First-principles data

rhombohedral MnSr4Te5 in R-3m, #166 by r2SCAN -> mean atomic volume 35 Å3/atom
monoclinic Bi2CoFeO6 in Cm, #8 by r2SCAN+U -> mean atomic volume 13 Å3/atom
monoclinic EuRb4Si2Te6 in C2, #5 by PBE -> mean atomic volume 41 Å3/atom
monoclinic Fe2KO4 in C2/m, #12 by r2SCAN+U -> mean atomic volume 14 Å3/atom